{"compound": "Ca7N6Si", "space_group": "Pbcn", "method": "r2SCAN meta-GGA", "B0 [GPa]": 87}
{"compound": "S2Sc2Te", "space_group": "Immm", "method": "r2SCAN meta-GGA", "B0 [GPa]": 55}
{"compound": "NiAuSb2", "space_group": "P-3m1", "method": "r2SCAN meta-GGA", "B0 [GPa]": 103}
{"compound": "magnesium pyroarsenate", "space_group": "C2", "method": "r2SCAN meta-GGA", "B0 [GPa]": 117}
{"compound": "CuHg2Te3", "space_group": "Imm2", "method": "r2SCAN+rVV10", "B0 [GPa]": 50}
{"compound": "Cs2Se4Si", "space_group": "C2/m", "method": "r2SCAN meta-GGA", "B0 [GPa]": 13}
{"compound": "CdCu2Sm2", "space_group": "P4/mbm", "method": "r2SCAN meta-GGA", "B0 [GPa]": 69}
{"compound": "Cd2O8Sn3", "space_group": "C2/m", "method": "r2SCAN meta-GGA", "B0 [GPa]": 117}
{"compound": "La2OSn", "space_group": "Cmcm", "method": "r2SCAN meta-GGA", "B0 [GPa]": 66}
{"compound": "CuNb2Si2", "space_group": "Immm", "method": "r2SCAN+rVV10", "B0 [GPa]": 202}
{"compound": "AsLu2Te", "space_group": "R-3m", "method": "r2SCAN meta-GGA", "B0 [GPa]": 77}
{"compound": "Ga3Sb3Ti10", "space_group": "P-62m", "method": "r2SCAN meta-GGA", "B0 [GPa]": 123}